Calculated properties

crystal & symmetry & case & functional & remark & result \\
\hline
SeSnTe & - & nanosheet & GGA-PBEsol & - & nearest-neighbor distance averaged over all atoms 2.798 Å; out-of-plane distance between the outermost atoms 3.390 Å; unit-cell edge length a 3.913 Å; ⟨d$_{NN}$⟩ (Sn site, 6-fold coordination) 2.827 Å \\
ordered In$_{0.5}$Al$_{0.5}$Bi & R$\bar{3}$m, #166 & with the lattice vectors of InAlSb$_{2}$ & GGA-PBE & - & nearest-neighbor distance averaged over all atoms 2.933 Å; ⟨d$_{NN}$⟩ (Bi site, 6-fold coordination) 2.987 Å \\
MoNbSe$_2$Te$_2$ & - & nanosheet, +3% biaxial strain in its plane & GGA-PBEsol & - & nearest-neighbor distance averaged over all atoms 2.627 Å; out-of-plane distance between the outermost atoms 3.882 Å; minimum distance from Se to its nearest neighbors 2.537 Å; first-shell Se bond distance (max.) 2.647 Å \\
SnSi3Ge4 & Amm2 & +3.6% shear strain between [100] and [001] & GGA-PBE & - & nearest-neighbor distance averaged over all atoms 2.443 Å; minimum distance from Ge to its nearest neighbors 2.401 Å; first-shell Ge bond distance (max.) 2.612 Å \\
MgPbSSe & P$\bar{6}$m2 & on the lattice of PbCdSSe & rev-vdW-DF2 & - & nearest-neighbor distance averaged over all atoms 2.599 Å; ⟨d$_{NN}$⟩ (Mg site, 4-fold coordination) 2.695 Å \\
GeO$_8$SiSn$_2$ & C2 & +1.5% biaxial strain in the (100) plane, other dimensions held & GGA-PBEsol & - & nearest-neighbor distance averaged over all atoms 1.741 Å; minimum distance from O to its nearest neighbors 1.638 Å; first-shell O bond distance (max.) 1.966 Å \\
AlCMn$_3$ & Pm$\bar{3}$m & -2.4% uniaxial strain along [110], other dimensions held & GGA-PBE & - & nearest-neighbor distance averaged over all atoms 2.031 Å; minimum distance from Al to its nearest neighbors 2.623 Å; first-shell Al bond distance (max.) 2.687 Å \\
RuNiSi2 & P21 & +2% biaxial strain in the (001) plane, other dimensions held & GGA-PBEsol & - & nearest-neighbor distance averaged over all atoms 2.382 Å; minimum distance from Ni to its nearest neighbors 2.356 Å; first-shell Ni bond distance (max.) 2.931 Å \\
HfTaTiVSi8 & Cm & +2% uniaxial strain along [010], other dimensions held & GGA-PBEsol & - & nearest-neighbor distance averaged over all atoms 2.508 Å; minimum distance from Si to its nearest neighbors 2.358 Å; first-shell Si bond distance (max.) 2.877 Å \\
CdHgSe$_4$Zn$_2$ & P3m1 & on the lattice of CdHgZn2S4 & GGA-PBEsol & - & nearest-neighbor distance averaged over all atoms 2.397 Å; ⟨d$_{NN}$⟩ (Se site, 4-fold coordination) 2.434 Å \\
NiRu & P4/mmm & on the lattice of RuIr & GGA-PBEsol & - & nearest-neighbor distance averaged over all atoms 2.683 Å; ⟨d$_{NN}$⟩ (Ni site, 12-fold coordination) 2.685 Å \\
S$_3$SeSn$_2$ & Pm & on the lattice of W2S3Se & PBE+D3(BJ) & - & nearest-neighbor distance averaged over all atoms 2.401 Å; ⟨d$_{NN}$⟩ (Sn site, 6-fold coordination) 2.744 Å \\
GaAl2N3 & P63mc & +5.4% shear strain between [1-100] and [0001] & GGA-PBE & - & nearest-neighbor distance averaged over all atoms 1.913 Å; minimum distance from N to its nearest neighbors 1.904 Å; first-shell N bond distance (max.) 1.989 Å \\
ZnSe & P63mc & on the lattice of ZnS & r²SCAN & - & nearest-neighbor distance averaged over all atoms 2.331 Å; ⟨d$_{NN}$⟩ (Se site, 4-fold coordination) 2.334 Å \\
TaVO5 & Pmc21 & on the lattice of TaNbO5 & GGA-PBEsol & - & nearest-neighbor distance averaged over all atoms 1.782 Å; ⟨d$_{NN}$⟩ (V site, 5-fold coordination) 1.836 Å \\
WMo2VS8 & P3m1 & +3% uniaxial strain along [11-20], other dimensions held & PBE+D3(BJ) & - & nearest-neighbor distance averaged over all atoms 2.387 Å; minimum distance from V to its nearest neighbors 2.349 Å; first-shell V bond distance (max.) 2.368 Å \\
AlInO$_3$ & P6$_3$/mmc & on the lattice of InGaO3 & GGA-PBEsol & - & nearest-neighbor distance averaged over all atoms 1.977 Å; ⟨d$_{NN}$⟩ (Al site, 5-fold coordination) 1.920 Å \\
AlCu & R$\bar{3}$m & +1% biaxial strain in the (10-10) plane, other dimensions held & GGA-PBE & - & nearest-neighbor distance averaged over all atoms 2.582 Å; minimum distance from Al to its nearest neighbors 2.582 Å; first-shell Al bond distance (max.) 2.864 Å \\
O$_2$Ti & I4$_1$/amd & on the lattice of HfO2 & GGA-PBEsol & - & nearest-neighbor distance averaged over all atoms 2.062 Å; ⟨d$_{NN}$⟩ (Ti site, 6-fold coordination) 2.062 Å \\
InS$_3$Sb & C2/m & on the lattice of BiSbS3 & PBE+D3(BJ) & - & nearest-neighbor distance averaged over all atoms 2.547 Å; ⟨d$_{NN}$⟩ (In site, 5-fold coordination) 2.627 Å \\
AlPt3 & Pm-3m & on the lattice of MnPt3 & GGA-PBEsol & - & nearest-neighbor distance averaged over all atoms 2.739 Å; ⟨d$_{NN}$⟩ (Al site, 12-fold coordination) 2.739 Å \\
Al$_2$As$_5$Ga$_2$In & Cm & +2% biaxial strain in the (001) plane, other dimensions held & r²SCAN & - & nearest-neighbor distance averaged over all atoms 2.497 Å; minimum distance from Ga to its nearest neighbors 2.469 Å; first-shell Ga bond distance (max.) 2.514 Å \\
Pt2Si & P-62m & +2.4% biaxial strain in the (0001) plane, other dimensions held & GGA-PBEsol & - & nearest-neighbor distance averaged over all atoms 2.429 Å; minimum distance from Pt to its nearest neighbors 2.397 Å; first-shell Pt bond distance (max.) 2.938 Å \\
MnSeTeZn & R$\bar{3}$m & on the lattice of CdMnSeTe & LDA & - & nearest-neighbor distance averaged over all atoms 2.653 Å; ⟨d$_{NN}$⟩ (Zn site, 6-fold coordination) 2.891 Å \\
K$_3$NaO$_6$Te$_2$ & P$\bar{3}$ & -3.6% biaxial strain in the (0001) plane, other dimensions held & GGA-PBEsol & - & nearest-neighbor distance averaged over all atoms 2.108 Å; minimum distance from Te to its nearest neighbors 1.866 Å; first-shell Te bond distance (max.) 1.866 Å \\
B$_2$GaN$_2$P & P3m1 & on the lattice of AlB2N2P & GGA-PBEsol & - & nearest-neighbor distance averaged over all atoms 1.732 Å; ⟨d$_{NN}$⟩ (Ga site, 4-fold coordination) 1.882 Å \\
SSeTi & - & nanosheet, -1.2% biaxial strain in its plane & GGA-PBE & - & nearest-neighbor distance averaged over all atoms 2.460 Å; out-of-plane distance between the outermost atoms 2.999 Å; minimum distance from S to its nearest neighbors 2.403 Å; first-shell S bond distance (max.) 2.403 Å \\
AlFeLa$_2$O$_6$ & I4/m & +3% biaxial strain in the (110) plane, other dimensions held & GGA-PBE & doubtful: the cells may be in different spin or electronic states, so their differences needn't come from the stated change & nearest-neighbor distance averaged over all atoms 2.059 Å; minimum distance from Fe to its nearest neighbors 2.019 Å; first-shell Fe bond distance (max.) 2.079 Å \\
C$_3$HfN$_3$Zr$_5$ & Cm & on the lattice of HfTi5C3N3 & r²SCAN & - & nearest-neighbor distance averaged over all atoms 2.164 Å; ⟨d$_{NN}$⟩ (Zr site, 6-fold coordination) 2.173 Å \\
S$_3$Se$_4$Sn$_2$TeTi$_2$ & - & nanosheet & GGA-PBE & - & nearest-neighbor distance averaged over all atoms 2.544 Å; out-of-plane distance between the outermost atoms 3.432 Å; unit-cell edge length a 7.251 Å; unit cell dimension b 13.27 Å; ⟨d$_{NN}$⟩ (Ti site, 6-fold coordination) 2.566 Å \\
IKSe$_3$ & R3m & on the lattice of KS3I & GGA-PBEsol & - & nearest-neighbor distance averaged over all atoms 2.641 Å; d$_{avg}$ (Se site to first-shell neighbours) 2.436 Å \\
ScN & P63mc & on the lattice of InN & LDA & - & nearest-neighbor distance averaged over all atoms 2.123 Å; ⟨d$_{NN}$⟩ (Sc site, 4-fold coordination) 2.136 Å \\